Computed values

compound  system  method  adsorbate net charge from Bader analysis [e]  VL shift upon adsorption [eV]
MgCp2 adsorbed on α-cristobalite SiO2(101) with 4.9 Si-CH3 per nm²  0.61 intact molecules per nm²  r²SCAN+rVV10  0.02  0.01